Computed values

r²SCAN predicts that LaScZrIr2 in I-4m2, tetragonal has a plasma energy of 2.51 eV, a Fermi velocity vF (rms) of 2.66 ×10⁵ m/s, a ρ·λ of 22.2 ×10⁻¹⁶ Ω m², a lowest free-carrier plasma energy of 2.27 eV, a maximum plasma frequency of 2.62 eV and a figure of merit ρλ along the optimal transport axis of 20.3 ×10⁻¹⁶ Ω m².
r²SCAN gives Sc2Pt9Ge in P4/mmm, tetragonal a plasma energy of 3.45 eV, a Fermi velocity vF (rms) of 3.57 ×10⁵ m/s, a ρ·λ of 15.8 ×10⁻¹⁶ Ω m², a lowest free-carrier plasma energy of 3.27 eV, a maximum plasma frequency of 3.54 eV and a figure of merit ρλ along the optimal transport axis of 14.5 ×10⁻¹⁶ Ω m².